First-principles data

disordered RuO2 on Ru(0001) with an OH density of 3.8 nm⁻² (ruthenium native-oxide model), reaction O-H* + HfCp(OMe)3 → O-Hf(OMe)3* + CpH (HfCp(OMe)3 = (cyclopentadienyl)trimethoxohafnium), 1.57 nm² supercell by rev-vdW-DF2//r²SCAN+rVV10 (remark: not checked against measurements; its electronic state is in doubt; one patch of a glass that a learned potential made; other bonds change too) => reaction energy from the separated reactants to the separated products 0.00 eV, product desorption energy 0.73 eV
AlN(0001), with NH2 on three in four of the top Al atoms and NH3 on the rest, carrying the product of N-H* + Ru(EtCp)(NC4H4) → N-Ru(EtCp)* + pyrrole, reaction Ru(EtCp)* + H2 → RuH* + EtCpH, 1.00 nm² supercell, gas pressure 10 Pa by transition-state theory on optB88-vdW//r²SCAN+rVV10 (remark: not checked against measurements; a higher saddle may lie on the way; the polar slab has an unscreened field; the precursor's own reaction is doubtful; with estimated vibrations) => common logarithm of the forward reaction rate coefficient (per second, from the adsorbed state) at 250 °C -1.3
clean (100)-oriented TiN surface, reaction Ru(tmm)(CO)3 → Ru(tmm)(CO)2* + CO* (Ru(tmm)(CO)3 = tricarbonyl(trimethylenemethane)ruthenium) at a full inhibitor layer of iodoethane (bound by EtI → C2H5* + I*; 1.7 per nm²), 1.78 nm² supercell by rev-vdW-DF2//r²SCAN+rVV10 (remark: not checked against measurements; an unconfirmed saddle; its electronic state is in doubt) => transition-state energy relative to the adsorbed state 1.10 eV
clean Ru(0001) surface, inhibitor layer of butylsilane (bound by SiH3(nBu) → SiC4H10* + H2), surface cell area 1.57 nm², 0.6 molecules nm⁻² by r²SCAN+rVV10 => mean Bader charge summed over the atoms of a molecule's largest adsorbed fragment 0.50 e
amorphous Ta2O5 with 4.7 OH per nm² on which Ru(chd)(CO)3 has adsorbed as Ru(chd)(CO)2* with release of CO, H2 adsorbed, 1.27 nm² supercell by transition-state theory on r²SCAN+rVV10 (remark: not checked against measurements; one patch of a glass that a learned potential made; the precursor's own reaction is doubtful; the slab has a lower form) => Arrhenius E_des for intact molecular desorption at 250 °C 0.01 eV, log10 of the pre-exponential factor for molecular desorption in s⁻¹ at 250 °C 12.7, log10 k_des (k_des in s⁻¹) for desorption of the intact molecule at 150 °C 12.6, log10 k_des (k_des in s⁻¹) for desorption of the intact molecule at 250 °C 12.6, log10 k_des (k_des in s⁻¹) for desorption of the intact molecule at 350 °C 12.6, log10 k_des (k_des in s⁻¹) for desorption of the intact molecule at 450 °C 12.6
OH-terminated amorphous SiO2 (4.1 OH nm⁻²), Co(CO)3(NO) adsorbed on a full inhibitor layer of (dimethylamino)trimethylsilane (bound by SiMe3(NMe2) + H* → SiC3H9* + C2H7N; 2.8 per nm²), less one molecule per cell,, 1.45 nm² supercell by ωB97M-V//r²SCAN+rVV10 (remark: not checked against measurements; its electronic state is in doubt; one patch of a glass that a learned potential made; the slab has a lower form) => molecular ΔE_ads (negative for binding) -0.62 eV
clean Cu(111) surface, dicobalt hexacarbonyl tert-butylacetylene adsorbed on a full inhibitor layer of aniline (bound by aniline → C6H6N* + ½ H2; 5.4 per nm²), less one molecule per cell,, 1.48 nm² supercell, gas pressure 10 Pa by transition-state theory on rev-vdW-DF2//r²SCAN+rVV10 (remark: not checked against measurements; with estimated vibrations) => log10 of the equilibrium fractional coverage of the molecular (non-dissociated) precursor state at 250 °C, ignoring its reactions -8.8
OH-terminated amorphous HfO2 (6.7 OH nm⁻²), butylsilane adsorbed, 1.19 nm² supercell by rev-vdW-DF2//r²SCAN+rVV10 (remark: not checked against measurements; one patch of a glass that a learned potential made) => molecular ΔE_ads (negative for binding) -0.70 eV
bare W(110), reaction [C4H9S]* + HfCp2Me2 → Me* + [C4H9S]Hf(C5H5)2Me (HfCp2Me2 = bis(cyclopentadienyl)dimethylhafnium) at a full inhibitor layer of butanethiol (bound by BuSH → C4H9S* + ½ H2; 6.1 per nm²), 1.48 nm² cell, gas at 10 Pa by transition-state theory on r²SCAN+rVV10 (remark: not checked against measurements; from a constrained structure, not a true saddle; the final products' energy is unknown; with estimated vibrations) => log10(r_net / s⁻¹) per site at 150 °C, competing reactions neglected -95.7, log10(r_net / s⁻¹) per site at 250 °C, competing reactions neglected -78.1, log10(r_net / s⁻¹) per site at 350 °C, competing reactions neglected -66.2
clean Pt(111) surface, reaction MoO2Cl2 → MoO2Cl* + Cl* at a full inhibitor layer of acetic acid (bound by AcOH → C2H3O2* + ½ H2; 7.2 per nm²), less one molecule per cell,, 1.67 nm² supercell, gas pressure 10 Pa by transition-state theory on r²SCAN+rVV10 (remark: not checked against measurements; an inhibitor lifts off the surface, over an unknown barrier; from a constrained structure, not a true saddle; includes a rearrangement of the surface; the inhibitors move aside, over an unknown barrier; the product can fall back, so it assumes a further step that takes 1 s; the top may be a constrained point on the way into the layer; with estimated vibrations) => log10(r_net / s⁻¹) per site at 250 °C, competing reactions neglected -5.8, log10(r_net / s⁻¹) per site at 400 °C, competing reactions neglected -7.4, log10(r_net / s⁻¹) per site at 550 °C, competing reactions neglected -8.4
β-Si3N4(0001) covered with Cl (6.0 nm⁻²) and NH (6.0 nm⁻²), reaction Cl* + HfCp(NMe2)3 → NMe2* + Hf(C5H5)Cl(NMe2)2 (HfCp(NMe2)3 = (cyclopentadienyl)tris(dimethylamido)hafnium), 1.50 nm² supercell, gas pressure 10 Pa by transition-state theory on ωB97M-V//r²SCAN+rVV10 (remark: r2SCAN+rVV10 missed its lab check on sticking probabilities) => kB T² d ln k/dT for the reaction from the adsorbed state at 250 °C 2.66 eV, common logarithm of the forward reaction rate coefficient (per second, from the adsorbed state) at 250 °C -17.1, lg(k_rev/s⁻¹), T = 250 °C -23.0, log10 of the probability of reaction per gas-surface collision at 250 °C -29.9
Si(100)-(2×1), with one H on each dimer atom, carrying the product of Si-H* + Ru(cymene)(chd) → Si-Ru(cymene)(chd·H)*, reaction Ru(cymene)(chd·H)* + H2 → Ru(chd·H)(H2)* + cymene (with further changes of bonds), 1.18 nm² supercell by ωB97M-V//r²SCAN+rVV10 (remark: not checked against measurements; a lower path may exist; the precursor's own reaction is doubtful) => transition-state energy relative to the adsorbed state 1.38 eV, energy of the transition state with respect to the separated reactants 1.29 eV
clean Mo(110) surface, H2 adsorbed on a full inhibitor layer of benzenethiol (bound by PhSH → C6H5S* + ½ H2; 2.0 per nm²), 1.54 nm² supercell by r²SCAN+rVV10 (remark: includes a rearrangement of the surface) => shortest distance from the molecule's H to the surface's Mo 1.89 Å, maximum H-H bond elongation in the molecule upon adsorption 15 %, net Bader charge of the adsorbed molecule -0.15 e
amorphous MoO3 with 4.1 OH per nm² (a model of molybdenum's native oxide), carrying the product of O-H* + Ru(EtCp)2 → O-Ru(EtCp)* + EtCpH, H2 adsorbed, 1.46 nm² cell by r²SCAN+rVV10 (remark: not checked against measurements; one patch of a glass that a learned potential made; the reference surface relaxed to a lower form) => molecular ΔE_ads (negative for binding) -0.09 eV